Calculated properties

* SrAl2SiS6 [C2/c]: HSE06 calculated least direct gap 3.95 eV, calculated band gap with spin-orbit coupling 3.95 eV